Computed values

DFT-HSE06 run on AlSnF5 in C2/c finished: theoretical direct gap Eg^dir = 4.80 eV
DFT-HSE06 run on cubic Na3PSe4 in No. 217 finished: theoretical Eg = 2.0 eV
r2SCAN, of the electrons alone, at long wavelengths run on Al1 F4 Li1 in No. 82 finished: optical anisotropy Δn = 0.001, index of refraction (n) = 1.202
DFT-HSE06 run on KSrH3 in R3c finished: theoretical direct gap Eg^dir = 4.33 eV
r2SCAN+rVV10 run on Ag3 Nb1 Te4 in No. 215 (remark: without LO-TO splitting) finished: ω_max(Γ) = 234 1/cm
DFT-r2SCAN run on Ba1 O5 Ti2 in No. 5 finished: shear modulus G = 70 GPa, E-modulus = 180 GPa
DFT-r2SCAN run on Hg1 Li1 Na1 S2 in No. 156 finished: density ρ = 4.74 g/cm^3, signed distance to the hull of all other phases (positive above) = 6 meV atom⁻¹, E_coh = 2.76 eV per atom
DFT-r2SCAN run on B1 H4 Tl1 in No. 62 finished: Raman efficiency of the most intense line between 1800 and 2800 cm⁻¹ = 468.1 10⁻⁹ per cm and steradian
DFT-r2SCAN run on Li1 Pt2 Yb2 in No. 71 (remark: the magnetic order is undecided) finished: magnetization M = 0.1 μB/atom
DFT-r2SCAN run on Ca5 La4 Pd6 in No. 146 finished: density ρ = 5.70 g/cm^3, signed distance to the hull of all other phases (positive above) = 23 meV atom⁻¹, Fermi-level density of states = 0.66 per eV per atom
DFT-r2SCAN run on K2 Se2 Te1 in No. 71 finished: magnetization M = 0.0 μB/atom
linear response in PBEsol run on Ag1 Cu4 Sr1 in No. 65 finished: electron-phonon coupling constant = 0.25
DFT-HSE06 run on O4 Pb2 Th1 in No. 164 finished: theoretical Eg = 3.5 eV
r2SCAN+rVV10 run on Ga1 Ge1 P1 Sr2 in No. 11 finished: lowest zone-center optical phonon frequency = 60 1/cm, highest Γ-point phonon frequency including LO–TO splitting = 390 1/cm
r2SCAN+rVV10 run on Tl4HfSe4 in P-43m finished: magnetization M = 0.0 μB/atom
DFT-HSE06 run on Cd2 Cl2 Se1 in No. 164 finished: theoretical direct gap Eg^dir = 2.26 eV